Calculated properties

| Compound | Space group | Theory | Calculated density [g cm⁻³] | Energy relative to competing phases [meV atom⁻¹] | Cohesive energy per atom [eV/atom] | DOS at E$_F$ [per eV per atom] |
|---|---|---|---|---|---|---|
| La$_2$PdGa$_3$ | Fmmm, #69 | r2SCAN+rVV10 | 7.10 | 42 | 4.47 | 0.62 |